DFT results

- CaLuMn4Si4 in P4/mmm: PBEsol+DMFT at 600 K with a fixed double counting DMFT magnetic-ion character of the band-edge states (lesser of the two edge values, 0 if there is no gap or a broad band defines it) 0.00 %
- Ag2MgSiS4 in I-42m, no. 121: HSE theoretical E_g 2.67 eV
- NaSrAs (sodium strontium arsenide) in P-62m, no. 189: r²SCAN density 3.80 g/cm³, formation energy with respect to competing phases -74 meV per atom, cohesive energy per atom 2.98 eV/atom
- BaSiN2 in Cmce: diffusion Monte Carlo on cohesion (with LDA's fixed nodes, against r²SCAN) DMC correction to the cohesive energy 0.01 eV/atom
- MgIn2SnN4 (magnesium indium tin nitride) in I-42m, no. 121: the RPA on formation and cohesion (on r²SCAN's orbitals) atomisation energy per atom within the random phase approximation (RPA) 3.84 eV/atom
- Mg3Fe20B6 (magnesium iron boride) in Fm-3m, no. 225: r²SCAN+DMFT at 600 K with a fixed double counting DMFT magnetic-ion character of the band-edge states (lesser of the two edge values, 0 if there is no gap or a broad band defines it) 0.00 %, DMFT average long-lived local moment per Fe atom 1.10 μB
- K4OBr2 in I4/mmm: r²SCAN+rVV10 magnetic moment 0.00 μB/atom
- EuMnO3 in Pnma: r²SCAN (remark: the magnetic order is undecided) largest local moment 6.27 μB, saturation magnetisation μ_0M_s 0.59 T, absolute DOS spin polarization at E_F 77 %, energy of the lowest non-ferromagnetic order relative to the ferromagnetic state -4 meV per magnetic atom
- Ga2SiTe in I-42d, no. 122: evGW0 theoretical E_g 1.66 eV
- Y5Ge3 (yttrium germanide) in P63/mcm, no. 193: r²SCAN cell volume per atom 25.2 Å^3/atom
- Fe6Ti4O15 (iron titanium oxide) in P-1, no. 2: r²SCAN+U K_0 191 GPa
- full-Heusler Sr2AuBi: r²SCAN cell volume per atom 31.6 Å^3/atom
- δ-Ni3Sb: GGA-PBEsol density 9.97 g/cm³, formation energy with respect to competing phases 5 meV per atom, DOS at the Fermi level 0.73 per eV per atom
- Pb3CdSe4 (lead cadmium selenide) in R-3m, no. 166: r²SCAN+rVV10 K_0 59 GPa
- FeCoP (iron cobalt phosphide) in Pnma, no. 62: r²SCAN density 7.50 g/cm³, formation energy with respect to competing phases -30 meV per atom, cohesive energy per atom 4.69 eV/atom, DOS at the Fermi level 0.25 per eV per atom
- Ti2CuIn intermetallic in I4/mmm, no. 139, element: Ti: r²SCAN average screening-induced shift of the titanium 2p3/2 level -0.26 eV